Compound	System	Theory	Remark	Segregation energy from a substitutional site in bulk Mo (negative if bound) [eV]
W at the Σ9 (114)[1-10] symmetric tilt grain boundary in bcc Mo	substituting for Mo 2.9 Å from the boundary plane, one solute atom per 0.84 nm²	r2SCAN	this method missed its lab check	0.01